Computed values

Compound, Symmetry, Functional, Remark, E_f [eV/atom]
YPdZnGe2 (yttrium palladium zinc germanide), "I-4m2, #119", BLYP, doubtful: it includes the strain energy of another functional's geometry, -0.50
ZnPtNi2N (zinc platinum nickel nitride), "P4/mmm, #123", HSE, -, -0.10
KLiMgS2, I-4m2, LAK, -, -1.59
In2GaSb3, Imm2, DFT-LDA, -, -0.09
NaBiZr2O6 (sodium bismuth zirconium oxide), "Imm2, #44", HSE, -, -2.64
MgZr3O (magnesium zirconium oxide), "Pm-3m, #221", DFT-LDA, -, -1.22
TlScS2 (thallium scandium sulfide), "P63/mmc, #194", r²SCAN, -, -1.60
CsHg4P2As, P4/mmm, r²SCAN, -, 0.04
ZnIn2SiP4, "I-42m, #121", r²SCAN, -, -0.36
Sc2Y, I4/mmm, revTPSS, -, 0.07
BaLaTe2 (barium lanthanum telluride), "R-3m, #166", MS2, doubtful: it includes the strain energy of another functional's geometry, -1.75
HfPt8 intermetallic, "I4/mmm, #139", r²SCAN, -, -0.56
BiAlS3 (bismuth aluminum sulfide), "P21/m, #11", HSE, doubtful: it includes the strain energy of another functional's geometry, -0.76
Hf2WS3Te3, "P3m1, #156", DFT-LDA, doubtful: it includes the strain energy of another functional's geometry, -0.83
Ag3H2F, "I4/mmm, #139", r²SCAN, -, -0.19
Al6P5As, P-4m2, SOGGA11, -, -0.75
Sn8SSe6Te, "Cmmm, #65", GGA-PBEsol, -, -0.43
VMoSi2C4, "P3m1, #156", GGA-PBEsol, -, 0.08
TiMoNiAl intermetallic, "F-43m, #216", PET-OMat-S (machine-learned potential), -, -0.22
Sn2Ge3S2Te3, "Cm, #8", AM05, doubtful: it includes the strain energy of another functional's geometry, -0.18
ZnSiN2, "R3m, #160", RPA@r2SCAN, -, -0.60
TiPtCu4 intermetallic, "F-43m, #216", HSE, -, -0.27
Mg2ZnCdS4 (magnesium zinc cadmium sulfide), "I-4, #82", GGA-PBEsol, -, -1.06
TiV4AlC2 (titanium vanadium aluminum carbide), "P-6m2, #187", TM, -, -0.46
KNa2Au3P2, R-3m, PET-OMAD-S (machine-learned potential), -, -0.42
SrRuIrS6 (strontium ruthenium iridium sulfide), "P312, #149", GGA-PBEsol, -, -0.57
Sc2ZrTiAg8 intermetallic, "I4/mmm, #139", DFT-LDA, doubtful: it includes the strain energy of another functional's geometry, -0.19
Sr2Bi2O2Se3, C2/m, r²SCAN, -, -1.69
AsSe3S2F, P1, r2SCAN+D3(BJ), -, -0.39
Nb4Cu3 intermetallic, "P6/mmm, #191", PET-MAD-S 1.6 (machine-learned potential), -, 0.03
SrGeV2O8, "C2/m, #12", GGA-PBEsol, -, -2.43
TiTaC (titanium tantalum carbide), "R3m, #160", GGA-PBEsol, -, -0.64